compound  symmetry  theory  mean distance d_avg of the 5 nearest atoms from the Na site [Å]
ordered Cs₀.₅Na₀.₅H₂N  No. 6  DFT (PBEsol)  2.369
Cl3 Na1 Pb1  No. 6  r2SCAN meta-GGA  2.769
sodium peroxide (NaO)  No. 12  r2SCAN meta-GGA  2.321